Simulation summary

We ran RPBE on r2SCAN+rVV10 geometries on a shorted capacitor of polar (Pca21) Hf0.5Zr0.5O2 (001) between W(110) electrodes (8 cation planes thick, ordered alloy, bcc W strained to fit the film, abrupt single-domain model, polarization counted from cubic fluorite, with Ti in place of all the outermost cations at its top interface) (remark: not checked against measurements) and found that its ferroelectric modulation of the two-interface mean electron barrier (P↑ minus P↓) is -0.06 eV and its areal energy difference ΔE/A (polarised up minus polarised down) is -0.38 J/m^2. We ran LDA on r2SCAN+rVV10 geometries on (001)-oriented polar orthorhombic Hf₀.₅Zr₀.₅O₂ (space group Pca2_1) between short-circuited (110)-oriented molybdenum electrodes (8 cation planes thick, ordered alloy, bcc Mo strained to fit the film, abrupt single-domain model, polarization counted from cubic fluorite, with W in place of all the outermost cations and 1 O added for each outermost cation at its top interface) (remark: not checked against measurements) and found that its ferroelectric modulation of the two-interface mean electron barrier (P↑ minus P↓) is -0.30 eV and its areal energy difference ΔE/A (polarised up minus polarised down) is -0.52 J/m^2. When a short-circuited Pt(001)/PbTiO₃(001)/Pt(001) capacitor with a tetragonal P4mm film (17 cation planes thick, ending in PbO, fcc Pt strained to fit the film, abrupt single-domain model, with Ca in place of all the outermost cations at its top interface) is calculated with PBEsol on r2SCAN+rVV10 geometries (remark: not checked against measurements; carriers spilled into the film in r2SCAN+rVV10, so barriers and fields reflect a pinned band edge, not the interface), the ferroelectric modulation of the two-interface mean electron barrier (P↑ minus P↓) is -0.79 eV. We ran TASK on r2SCAN+rVV10 geometries on (111)-oriented polar orthorhombic Hf₀.₅Zr₀.₅O₂ (space group Pca2_1) between short-circuited (0001)-oriented ruthenium electrodes (6 cation planes thick, ordered alloy, hcp Ru strained to fit the film, abrupt single-domain model, polarization counted from cubic fluorite, with 1/4 O added for each outermost cation at its top interface) (remark: not checked against measurements) and found that its ferroelectric modulation of the two-interface mean electron barrier (P↑ minus P↓) is -0.07 eV. When a w-Al₀.₆₇Sc₀.₃₃N(0001) capacitor (Al(111) electrodes, shorted, V = 0) (8 cation planes thick, ordered alloy with zigzag chains of the rarer cation, fcc Al strained to fit the film, abrupt single-domain model, with 1/3 O added for each outermost cation at its top interface) is calculated with LDA on r2SCAN+rVV10 geometries (remark: not checked against measurements; an electrode reconstructed), the ferroelectric modulation of the two-interface mean electron barrier (P↑ minus P↓) is -0.51 eV and the areal energy difference ΔE/A (polarised up minus polarised down) is -0.26 J/m^2.